With HSE06, we obtain for molybdenum nitride (Mo4N3) in I4/mmm a volume of 10.7 Å³/atom.
With r2SCAN, we obtain for Cu2SiS2Se in Imm2 a volume of 18.5 Å³/atom.